First-principles data

Compound & Space group & System & Method & Remark & Result \\
\hline
L12 NbRu$_{3}$ & Pm$\bar{3}$m & - & r²SCAN & not checked against measurements & ρ₀λ product (constant mean free path approximation) 4.87 ×10⁻¹⁶ Ω m² \\
near-interfacial V_O in an amorphous HfO$_{2}$/InGaZnO$_{4}$ bilayer, both layers amorphous & - & 1.4 Å from interface 1 in a-InGaZnO$_{4}$, coordinated by 1 Ga and 2 Zn & TASK & one site in one model; a metastable level in HSE06; the glass itself may hold the carrier; includes a wider rearrangement of the stack; the carrier is trapped on other atoms nearby; not converged with the cell's size; the same calculation in HSE06 missed its lab check & +1/0 trap level above the valence band edge of amorphous InGaZnO$_{4}$ 1.91 eV \\
the aqueous cleavage of the In-N bond of In(OH)F(H2O)-NHIn(OH)2(H2O) (a cluster model of InN) by HF2⁻ & - & 3 further explicit waters, etchant at 1 mol/L, a path on which the metal first binds the new group & LC-ωPBE-D3(BJ)/SMD//B3LYP-D4 & this method missed its lab check; includes the metal's uptake of water; the metal may hold too few waters; forms with a further bridge, which can be much lower, were left out & free energy of the product complex with respect to the isolated reactants at 25 °C -40.1 kJ mol⁻¹ \\
Fe on Ga's site with added H near the interface of amorphous Al2O3 on amorphous InGaZnO4 & - & 2.3 Å into the amorphous InGaZnO4 from interface 1 & HISS & one site in one model; the same calculation in HSE06 missed its lab check & +2/+1 trap level above the valence band edge of amorphous InGaZnO$_{4}$ 1.08 eV \\
the gas-phase reaction MoOCl4 + Si(OOH)(OSiH3)3 → Mo(OOSi(OSiH3)3)(OH)Cl4 & - & second reactant: a molecular model of a hydroperoxide; surface modeled: silica & ωB97M-V//ωB97X-D3(BJ) & not checked against measurements; another of the model's groups binds in the highest saddle, which may lie too low & activation enthalpy ΔH‡ at 298 K for the singlet pathway from isolated reactants 100.4 kJ mol⁻¹ \\
bixbyite In$_{2}$O$_{3}$ & - & Re dopant on an In site, charge-state-specific ground-state geometry & r²SCAN & not checked against measurements & (+3/+2) CTL above the VBM 0.95 eV; d(E$_{T}$ − E$_{V}$)/dp, +3/+2 level -28 meV/GPa; linear pressure coefficient of E$_{CBM}$ − ε(+3/+2) 62 meV/GPa \\
4H-SiC & P63mc & Se on C's site, 4H polytype, hexagonal (h) C site, charge +2 & r2SCAN + T-matrix & not checked against measurements; the defect's scattering is probably a little low; a weak resonance can come from the cell's size & resonance frequency for phonon scattering 5.3 THz \\
glassy Al$_{2}$O$_{3}$ & - & reaction Al-O + NH3 → Al-NH2 + H-O of one molecule with one Al-O bond, at one 1.75 Å bond picked for a low product, with the attacked Al bonded to 4 O, and the leaving O to 2 Al at an angle of 141° to the bond, in the product & r2SCAN+rVV10 & a learned potential made the glass; other bonds change too; the molecule splits at another bond first; the attacked bond doesn't fully break & d(Al–O) between the attacked and leaving atoms 1.84 Å; interatomic distance from the attacked Al center to the N of the reacting molecule 1.87 Å; d(N_molecule–H_transferred) 3.87 Å; distance d(O–H) between the leaving and transferred atoms 0.98 Å \\
gas-phase reaction Ru(tmm)(CO)3 → Ru(tmm)(CO)2 + CO & - & tmm: trimethylenemethane & CCSD(T)//PBE0-D3(BJ) & the same calculation in ωB97M-V missed its lab check & enthalpy of reaction at 298 K 182.1 kJ mol⁻¹ \\
Si(001)-(2×1):Cl at an in-plane strain of −3.0% & - & reaction GeH4(g) + Cl* → H* + GeH3Cl(g) (exchange with a surface group; the two bonds swap partners) at a surface Si atom, 2.22 nm² simulation cell & rev-vdW-DF2//r2SCAN+rVV10 & not checked against measurements & adsorption energy before reaction (negative if bound) -0.14 eV; E(separated products) − E(separated reactants) 0.20 eV; reaction energy excluding product desorption (separated reactants to adsorbed products) 0.47 eV \\
amorphous In-Ga-Zn-O (In:Ga:Zn = 2:1:2) & - & In atom (bonded to 5 O; 3.31 Å from the defect) at interstitial H (charge -1; as H on metal; nearest metals Zn at 1.8 Å, In at 1.9 Å, Zn at 2.4 Å, In at 3.3 Å and Zn at 3.4 Å) & r²SCAN & such values missed their lab check, which had only other elements; a learned potential made the glass; usually not the lowest form at this charge & ¹¹⁵In quadrupolar coupling constant C_Q 363 MHz; EFG tensor asymmetry 0.52 \\
clean (111) facet of Cu & - & reaction Mo(NtBu)2(NMe2)2 → C12H29MoN4* + H* (by C-H scission; Mo(NtBu)2(NMe2)2 = bis(tert-butylimido)bis(dimethylamido)molybdenum), A = 1.48 nm², P = 10 Pa & transition-state theory on optB88-vdW//r2SCAN+rVV10 & r2SCAN+rVV10 missed its lab check on sticking probabilities; assumes that the H is carried off; with estimated vibrations & log10(net TOF / s⁻¹) at 150 °C, without competing reactions -0.6; log10(net TOF / s⁻¹) at 250 °C, without competing reactions -1.4; log10(net TOF / s⁻¹) at 350 °C, without competing reactions -2.0; log10(net TOF / s⁻¹) at 450 °C, without competing reactions -2.4 \\
gaseous Nb(OMe)⁻ & - & anion of: methoxoniobium & ωB97M-V//ωB97X-D3(BJ) & - & spin multiplicity of the ground state 4 \\
the reaction Nb(CH3)3Cl2(g) + 3 SiH3CH3(g) → NbSi2(s) + SiCl2(g) + 3/2 H2(g) + 6 CH4(g) & - & - & ωB97M-V with measured sublimation enthalpies and rev-vdW-DF2's formation energy of the solid & this method missed its lab check & ΔH$_{rxn}$(298 K) -4.60 eV \\
gaseous RuMeF3 & - & name: trifluoro(methyl)ruthenium & r2SCAN-D4//ωB97X-D3(BJ) & not checked against measurements; a ground state's spin is unsure; lacks the spin-orbit correction & first adiabatic ionization energy (cation relaxes to a rearranged structure) 10.19 eV \\
short-circuited SrVO$_{3}$(001)/HfO$_{2}$(001)/SrVO$_{3}$(001) capacitor with a polar Pca2_1 film and SrO-terminated electrodes & - & 8 cation planes thick, cubic perovskite SrVO3 strained to fit the film, abrupt single-domain model, polarization counted from cubic fluorite, at the interface that the polarization points away from & r2SCAN+rVV10 & not checked against measurements; the electrode is strained by up to 7.2% & density of atomic contacts across the interface between film-side O and electrode-side Sr 15.3 per nm²; closest O(film)···Sr(electrode) contact 2.47 Å; ⟨d⟩ of O(film)–Sr(electrode) contacts 2.50 Å; density of atomic contacts across the interface between film-side Hf and electrode-side Sr 30.6 per nm²; closest Hf(film)···Sr(electrode) contact 3.71 Å; ⟨d⟩ of Hf(film)–Sr(electrode) contacts 3.98 Å \\